interstitial molecular O2 in low-density amorphous InGaZnO4 (ρ = 5.24 g/cm³), at a site beside a void where it rests at charge 0 as a triplet O2 molecule, with O bonded to no metal, and O bonded to no metal | HISS (remark: a learned potential made the glass; not checked against measurements, and a related check on crystals missed; one site in one model) | correlation energy U including structural relaxation: 0.02 eV
interstitial C defect in the near-interface region of a SiO2/4H-SiC(11-20) stack, 0.9 Å into the amorphous SiO2 from interface 1, bonded to 1 C + 1 O at charge +2, bonded to 1 O at charge -2 | HISS (remark: one site in one model; includes a wider rearrangement of the stack; the defect moves or rebonds away from this site; not converged with the cell's size; its depth differs with its charge; the same calculation in HSE06 missed its lab check) | spacing of the (q/q−1) and (q+1/q) charge transition levels, U_eff = ε(q/q−1) − ε(q+1/q), at q = 0: 4.20 eV | spacing of the (q/q−1) and (q+1/q) charge transition levels, U_eff = ε(q/q−1) − ε(q+1/q), at q = -1: -1.22 eV